crystal  case  theory  remark  result
O vacancy near the interfaces of HfO2 over SiO2 on Si(001)  1.7 Å into the amorphous SiO2 from interface 3, the second interface of SiO2 with HfO2, at a site bonded to 2 Si  r2SCAN  one site in one model; one charge is only metastable; not converged with the cell's size; the same calculation in HSE06 missed its lab check  Et − Ev (+2/0), Si -0.31 eV
an O vacancy near the interface of SiO2 on Si(110)  3.4 Å into the amorphous SiO2 from interface 2, at a site bonded to 2 Si  HISS  one site in one model; one charge is only metastable; the carrier is trapped on other atoms nearby; its rebonding leaves an atom further out short of a bond; the same calculation in HSE06 missed its lab check  Et − Ev (+1/0), Si -0.54 eV
interstitial H near the Si3N4/Si(111) interface  3.1 Å into the amorphous Si3N4 from interface 2, bonded to 2 Si at charge +1, bonded to 1 Si at charge -1  HSE06  one site in one model; a metastable level; the H stays a proton, with its electrons on the stack's own atoms; not converged with the cell's size; its depth differs with its charge; this method missed its lab check  Et − Ev (0/-1), Si 0.96 eV; Ec − E(0/-1), Si 0.17 eV; thermodynamic transition level ε(0/-1) relative to the valence band maximum of amorphous Si3N4 2.29 eV; EC − Et (0/-1, a-Si3N4) 2.16 eV
interstitial H near the Si4O5N2/Si(001) interface  1.3 Å into the Si from interface 1, bonded to 1 N at charge +1, bonded to 1 Si at charge -1  HISS  one site in one model; its depth differs with its charge; the same calculation in HSE06 missed its lab check  Et − Ev (+1/-1), Si 1.26 eV
interstitial H near the Si2N2O/Si(001) interface  0.5 Å into the Si from interface 1, bonded to 1 Si at charge +1, bonded to 1 Si at charge -1  HISS  one site in one model; a metastable level in HSE06; not converged with the cell's size; the same calculation in HSE06 missed its lab check  Et − Ev (0/-1), Si 0.71 eV
a Si vacancy near the interface of HfO2 on Si(001)  3.1 Å into the Si from interface 1, the upper (001) face of Si against HfO2  HSE06  one site in one model; includes a wider rearrangement of the stack; the carrier is trapped on other atoms nearby; this method missed its lab check  Et − Ev (+1/0), Si 0.77 eV
a Si vacancy near the interface of Al2O3 on Si(001)  0.4 Å into the Si from interface 2, the lower (001) face of Si against Al2O3, at a site bonded to 2 O + 2 Si  r2SCAN  one site in one model; one charge is only metastable; includes a wider rearrangement of the stack; the carrier is trapped on other atoms nearby; its rebonding leaves an atom further out short of a bond; not converged with the cell's size; the same calculation in HSE06 missed its lab check  Et − Ev (+1/0), Si -0.46 eV